Calculated properties

At the r2SCAN meta-GGA level, the (100) surface of CaAl2Se4 (I422) (11.2 Å film) shows a computed E$_g$^dir of 3.302 eV.
According to HSE06 hybrid DFT, a neutral S vacancy (site 6 of 6) in Mg3Pb5S8 (Amm2) (32-atom cell, from the pure elements) (remark: doubtful: it includes the strain energy of another functional's geometry) has a ΔE$_f$ of 2.55 eV.
At the r²SCAN+rVV10 level, the (110) surface of MoNiAu2 (P4mm) (5.8 Å film) shows a surface energy per unit area of 2.10 J m⁻².
At the r2SCAN meta-GGA level, Y substituting for Ta in AlB2-type TaB2 (P6/mmm) (4.17% Y) shows a lattice constant a of 3.095 Å, a cell length c of 3.328 Å, a ⟨d⟩ from the doped site to its 12 NNs of 2.482 Å and a change in average atomic volume of 0.980 %.
According to MACE-MPA-0 (machine-learned potential), Zr10Ga6N (P-31m) has a lowest q = 0 optical phonon frequency ν$_{opt}$ (minus sign if imaginary) of -41.70 cm-1.
At the HSE06 hybrid DFT level, the C$_\text{B}$ defect in Mg$_2$Sc$_2$Ir$_4$B (I4/mmm) (1 out of 4) shows a DOS within ~0.4 eV of E$_F$ of 0.207 states/eV per atom.
At the rMS-RPBEl level, the (110) surface of RuB (I41md) (9.0 Å film) (remark: doubtful: it includes the strain energy of another functional's geometry) shows a surface energy per unit area of 2.85 J m⁻².
At the r²SCAN+D3(BJ) level, a sheet of SnAsSe3 (R3m) (1 layer) shows a cleavage energy E$_{cl}$ of 0.36 J m⁻².
At the r2SCAN meta-GGA level, the neutral V$_\text{Al}$ defect (6-fold site) in In$_6$Al$_7$ (R-3m) (periodic cell with 26 atoms) shows a DOS within ~0.4 eV of E$_F$ of 0.391 states/eV per atom.
At the r2SCAN meta-GGA level, the (10-10) facet of AgAl$_5$ (P-3m1) (12.4 Å thick layer) shows a surface energy per unit area of 0.98 J m⁻².
At the HSE06 hybrid DFT level, SrW$_2$O$_6$ (C2/m) shows a cell volume per atom of 14.0 Å3/atom.
At the N12 level, the (101) surface of Li2GeF6 (P42/mnm) (8.1 Å film) shows an ionization potential of 9.09 eV.
According to DFT (PBEsol), Pd substituting for Ru in Mo2RuAl5 (P4/mmm) (1 in 4) has a substitutional energy of -0.97 eV.
According to DFT (PBEsol), the (101) facet of CaTaIr (P4/nmm) (7.5 Å thick layer) has a work function of 3.73 eV.
According to BEEF-vdW, the Ag$_\text{Zn}$ defect in CaZnIn (P31m) (1 out of 9) has a DOS within ~0.4 eV of E$_F$ of 0.604 states/eV per atom.
According to DFT (PBEsol), the (001) facet of WMo$_2$O$_6$ (P4$_2$/mnm) (16.2 Å thick layer) has a surface energy per unit area of 1.34 J m⁻².